Q: What does DFT (PBE) give for BaCaH4 (Pmn21)?
A: The CBM effective mass is 1.06 m₀.

Q: What does DFT (PBE) give for B2S2Te (I41md)?
A: The CBM effective mass is 0.95 m₀.